Computed values

tetragonal BaMnGe [P4/nmm], at a pressure of 1 GPa; DFT-r2SCAN (remark: doubtful: it relaxed to a cell whose proportions differ from the given one's by over 8%); frequency of the lowest Γ-point optical mode (negative values denote imaginary frequencies): 63.41 cm^-1
cubic NbNiSn [F4̄3m], at a pressure of 1.5 GPa; DFT-HSE06; mean density of states in a window of roughly ±0.2 eV centred on EF: 0.728 states/eV per atom; mean Fermi velocity ⟨vF⟩: 3.580 10⁵ m/s